SevenNet-l3i5 (machine-learned potential) run on Rb4Br2IClF4 (Amm2, No. 38) (remark: without LO-TO splitting) finished: highest zone-center phonon frequency = 302 cm-1